{"formula": "VMnCoPt", "sg": "P-1", "xc": "DFT (PBEsol)", "remark": "doubtful", "density of states within about 0.4 eV of the Fermi level [states/eV per atom]": 0.809, "spin polarisation near the Fermi level [%]": -10.40, "shear modulus (Hill average) [GPa]": 156.4, "Young's modulus (Hill average) [GPa]": 385.1, "largest spin moment on one atom [μB]": 2.018, "Poisson's ratio (Hill average)": 0.231}
{"formula": "9R-barium ruthenium trioxide", "case": "Y dopant on a Ba site (site 2 of 2), 1 in 6", "xc": "DFT (PBEsol)", "density of states within about 0.4 eV of the Fermi level [states/eV per atom]": 0.568}
{"formula": "PdAl", "sg": "P213", "case": "Zn substituting for Pd, 1 in 16", "xc": "vdW-DF-cx", "density of states within about 0.4 eV of the Fermi level [states/eV per atom]": 0.178}
{"formula": "Nb₂Ru₃Ni₃Al₄", "sg": "P1", "case": "neutral Nb on the Ru site (site 1 of 3), 36-atom cell", "xc": "BEEF-vdW", "density of states within about 0.4 eV of the Fermi level [states/eV per atom]": 0.536}
{"formula": "Au₄Ag₂CdSn₂", "sg": "Cm", "xc": "DFT (PBEsol)", "density of states within about 0.4 eV of the Fermi level [states/eV per atom]": 0.306}
{"formula": "MoN (molybdenum mononitride)", "sg": "P6₃/mmc", "case": "Ga dopant on a Mo site (site 1 of 2), 1 in 16", "xc": "hybrid DFT (HSE06)", "density of states within about 0.4 eV of the Fermi level [states/eV per atom]": 0.293}
{"formula": "Zr5S8", "sg": "R-3m", "case": "neutral S vacancy (3-fold site), 26-atom cell", "xc": "hybrid DFT (HSE06)", "density of states within about 0.4 eV of the Fermi level [states/eV per atom]": 0.347}
{"formula": "Pt₈Te₇Se", "sg": "R3m", "xc": "vdW-DF-cx", "density of states within about 0.4 eV of the Fermi level [states/eV per atom]": 0.465}
{"formula": "Fe4Co2PdNi", "sg": "P4mm", "case": "Ru substituting for Co (13-fold site), 25% Ru", "xc": "DFT (PBEsol)", "remark": "doubtful", "density of states within about 0.4 eV of the Fermi level [states/eV per atom]": 1.161, "spin polarisation near the Fermi level [%]": -12.54, "net spin moment of the cell [μB]": 22.91}
{"formula": "MoRu₄Al₃", "sg": "I4/mmm", "case": "Ag dopant on a Ru site, 1 in 16", "xc": "DFT (PBEsol)", "density of states within about 0.4 eV of the Fermi level [states/eV per atom]": 0.348}
{"formula": "AlB2-type yttrium diboride", "case": "Pt dopant on an Y site, 1 in 18", "xc": "DFT (PBEsol)", "density of states within about 0.4 eV of the Fermi level [states/eV per atom]": 0.324}
{"formula": "SnGe₃", "sg": "R-3m", "case": "neutral Sn on the Ge site (site 3 of 3), 32-atom cell", "xc": "DFT (r2SCAN)", "density of states within about 0.4 eV of the Fermi level [states/eV per atom]": 0.060}
{"formula": "Mg₂InBi", "sg": "P4/mmm", "xc": "WC", "density of states within about 0.4 eV of the Fermi level [states/eV per atom]": 0.384}
{"formula": "AgP2VS6", "case": "Sb substituting for P in a sheet, 1 in 4", "xc": "DFT (PBEsol)", "remark": "not the ground state", "density of states within about 0.4 eV of the Fermi level [states/eV per atom]": 0.280, "spin polarisation near the Fermi level [%]": 62.56, "net spin moment of the cell [μB]": 3.999, "largest spin moment on one atom [μB]": 1.638}
{"formula": "V₉Te₈", "sg": "P1", "case": "Nb dopant on a vanadium site (site 1 of 9), 1 in 18", "xc": "r²SCAN+D3(BJ)-ATM", "density of states within about 0.4 eV of the Fermi level [states/eV per atom]": 0.603}
{"formula": "Ta₈Ir", "sg": "I4/mmm", "case": "neutral Ta vacancy (8-fold site), 27-atom cell", "xc": "optPBE-vdW", "density of states within about 0.4 eV of the Fermi level [states/eV per atom]": 0.911}